Simulation summary

| compound | case | method | remark | result |
|---|---|---|---|---|
| gas-phase reaction Hf(CH3O)(MeCp)2(CH3) + Si(OH)(NH2)3 → Hf(OSi(NH2)3)(CH3O)(MeCp)2 + CH4 | second reactant: a molecular model of a silanol on nitride; surface modeled: silicon nitride | PBE0-D3(BJ)//ωB97X-D3(BJ) | not checked against measurements | enthalpy of the singlet transition state relative to the separated reactants at 298 K 20.0 kJ/mol |
| gas-phase reaction AlH3(PH3) → AlH3 + PH3 | - | a collision-limit estimate on ωB97M-V//PBE0-D3(BJ) | not checked against measurements | upper bound on log10(k∞/s⁻¹) at 200 °C 10.3; upper bound on log10(k∞/s⁻¹) at 300 °C 11.3; upper bound on log10(k∞/s⁻¹) at 400 °C 12.0 |